Computed values

Crystal; Symmetry; System; experiment; Functional; Remark; Energy of formation [eV per atom]
TiTaRu2Al4; P4mm; -; -; DFT-PBEsol; -; -0.3
BiCuTe; C2/c, No. 15; -; -; DFT-PBEsol; -; 0.0
GaAgTe2; I4/mcm, No. 140; -; GaAgTe2 (I-42d): formation enthalpy -140.2 kJ/mol; DFT-HSE06; doubtful: it includes the strain energy of another functional's geometry; -0.2
Zn2BeMgSe4; I-42m, No. 121; -; -; DFT-PBEsol; -; -0.8
In4Ni4Ru3FeMn4; P-43m, No. 215; -; -; BEEF-vdW; doubtful: it includes the strain energy of another functional's geometry; 0.0
LaY4Sb5; I4/m, No. 87; -; -; mBEEF; doubtful: it includes the strain energy of another functional's geometry; -1.3
VC; P63/mmc, No. 194; started as wurtzite; VC (cubic, Fm-3m): formation enthalpy -100.8 kJ/mol (298 K); MS1; -; -0.3
TiSnSe4; C2/m, No. 12; -; -; SCAN+rVV10; doubtful: it includes the strain energy of another functional's geometry; -0.7
Ru2Co2Hf3Si5; Pmm2, No. 25; -; -; DFT-PBEsol; -; -0.6
ordered Cs1.5K1.5Sb; R-3m, No. 166; -; -; DFT-HSE06; -; -0.3
Sr4CaHg; P4/mmm; -; -; DFT-PBEsol; -; -0.2
Ti4RuAu; P4/mmm; -; -; PET-OMat-S (machine-learned potential); -; -0.4
Ca3AsClBr2; P4/mmm, No. 123; -; -; DFT-HSE06; -; -2.0
CuAgNa2Te2; P-6m2, No. 187; -; -; DFT-HSE06; -; -0.6
Cd12Gd3La; P-6m2, No. 187; -; -; PET-OMat-S (machine-learned potential); -; -0.3
YFe2Sn2; I4/mmm; -; -; DFT-r2SCAN; -; -0.2
LaNi3PtAl6; Amm2; -; -; r2SCAN+rVV10; -; -0.7
RhFe2Cr; I4/mmm, No. 139; -; -; vdW-DF; doubtful: it includes the strain energy of another functional's geometry; 0.1
SnPb4S3Se2; I4/mmm; -; -; PET-OMat-S (machine-learned potential); -; -0.5
K2Sc2As2O; I4/mmm; -; -; DFT-HSE06; doubtful: it includes the strain energy of another functional's geometry; -1.7
InBi3S6; R3m, No. 160; -; -; MACE-MPA-0+D3(BJ) (machine-learned potential); -; -0.5
Sn4Ir6Pd; P3m1, No. 156; -; -; RPA@r2SCAN; doubtful: it includes the strain energy of another functional's geometry; -0.1
IrLaMgGe2; C2, No. 5; -; -; DFT-PBEsol; -; -0.7
K2SnHfSe4; P-1; -; -; PET-OMat-S (machine-learned potential); -; -1.0
Cu7Fe; Fm-3m, No. 225; -; -; DFT-PBEsol; not the ground state; 0.1
PbRbIBr2; Cmc21, No. 36; -; -; revTPSS; doubtful: it includes the strain energy of another functional's geometry; -1.3
Cd2Pb4Se5Te; P-3m1, No. 164; -; -; DFT-HSE06; -; -0.6
Ti4NbCo5; P4/mmm; -; -; rMS-RPBEl; doubtful: it includes the strain energy of another functional's geometry; -0.4
Y2AuZn; Fm-3m; -; -; PET-MAD-S 1.6 (machine-learned potential); -; -0.7
C6H18N8O6S2; P-1, No. 2; -; -; r2SCAN+D3(BJ); -; -0.6
LiP3O8; C2/m, No. 12; -; -; mBEEF; -; -2.3
AgAlS2O8; C2/m; -; -; DFT-r2SCAN; -; -1.8